Q: What does r²SCAN give for U2PS (R-3m)?
A: The interband part of Im ε(ω) at a photon energy of 3 eV is 7.9 and the interband part of Im ε(ω) at a photon energy of 5 eV is 7.7.

Task: estimate the r²SCAN result for Bi3 S1 Zr5 (P6_3/mcm).
Answer: interband part of Im ε(ω) at a photon energy of 0.5 eV 62, interband part of Im ε(ω) at a photon energy of 0.75 eV 39, interband part of Im ε(ω) at a photon energy of 1 eV 35, interband part of Im ε(ω) at a photon energy of 1.25 eV 42, interband part of Im ε(ω) at a photon energy of 1.5 eV 34 and interband part of Im ε(ω) at a photon energy of 2 eV 17